[r2SCAN] LuBi(BO3)2 (space group Pmn21): net magnetization = 0.00 μB/atom
[PBE] Cl5 Cs1 Hg1 Tl2 (space group I4/mcm, #140): net magnetization = 0.00 μB/atom
[r2SCAN] BaGeF₆ (barium fluorogermanate) (space group R-3m, #166): net magnetization = 0.00 μB/atom
[r2SCAN] Co4 P3 Si1 (space group Pm, #6): net magnetization = 0.05 μB/atom
[PBE] B4 O12 Sc3 Ti1 (space group R32, #155): net magnetization = 0.05 μB/atom
[r2SCAN+U] Fe2 Li2 Mo1 O5 (space group Cm, #8): net magnetization = 0.00 μB/atom
[r2SCAN+rVV10] H1 K1 Mn1 S1 (space group Cc, #9): net magnetization = 0.00 μB/atom
[r2SCAN+D3] Lu₂(CN₂)₃ (lutetium carbodiimide) (space group R32, #155): net magnetization = 0.00 μB/atom
[r2SCAN] Fe1 Mn1 Ti2 (space group Fm-3m, #225) (remark: the magnetic order is undecided): net magnetization = 0.48 μB/atom
[r2SCAN] Ir2 S3 Si1 (space group P2₁, #4): net magnetization = 0.00 μB/atom
[r2SCAN] Gd1 O4 Yb4 (space group I4/m, #87): net magnetization = 0.00 μB/atom
[r2SCAN+rVV10] LiBaYSe3 (space group P21/m): net magnetization = 0.00 μB/atom
[r2SCAN] Ag1 As2 Cs1 Si1 (space group Cccm, #66): net magnetization = 0.00 μB/atom
[PBEsol] As1 Fe1 Se1 (space group P2₁/c, #14): net magnetization = 0.00 μB/atom
[r2SCAN] La4 N2 S3 (space group Pnnm, #58): net magnetization = 0.00 μB/atom
[r2SCAN] Ca2IrAu (space group P4/mmm): net magnetization = 0.00 μB/atom
[r2SCAN] Cu6 Ti3 Zr4 (space group R-3m, #166): net magnetization = 0.00 μB/atom
[r2SCAN] Au3 Co3 Ga4 Zn2 (space group P4/mmm, #123): net magnetization = 0.00 μB/atom
[r2SCAN] lithium strontium hexafluoroaluminate (LiSAF): net magnetization = 0.00 μB/atom
[r2SCAN] Lu1 Se2 (space group P4/nmm, #129): net magnetization = 0.00 μB/atom
[r2SCAN] Al1 Zn1 Zr1 (space group Imma, #74) (remark: the magnetic order is undecided): net magnetization = 0.00 μB/atom
[PBE] CsCl-type TlF (space group Pm-3m): net magnetization = 0.00 μB/atom
[r2SCAN+rVV10] Mg8 Mn2 Si5 (space group I4/m, #87): net magnetization = 0.00 μB/atom
[PBE] RbAuI2 (space group I-42d): net magnetization = 0.00 μB/atom